First-principles data

alpha-NaMnO2 (C2/m) by r²SCAN => computed least direct gap 2.07 eV
Na5AuAs2 (No. 194) by HSE06 => computed least direct gap 1.08 eV
orthorhombic strontium zirconium trioxide (No. 62) by HSE06 => computed least direct gap 5.37 eV
NaTlS2 (No. 166) by r2SCANh => computed least direct gap 1.79 eV, computed band gap with spin-orbit coupling 1.61 eV, density 5.48 g/cm³, energy above competing phases 18 meV/atom